Calculated properties

Compound & Space group & Functional & Remark & κ_lat anisotropy ratio (max/min) at 600 K from BTE calculations using r2SCAN with a Hubbard U correction & Lowest directional κL at 600 K (r2SCAN+U, phonon BTE) [W/m-K] & r2SCAN+U direction-averaged lattice thermal conductivity κL at 600 K [W/m-K] \\
\hline
strontium vanadium oxide SrV4O9 & No. 85 & Boltzmann equation in r²SCAN+U & without scattering by spins & 2.42 & 1.86 & 3.63 \\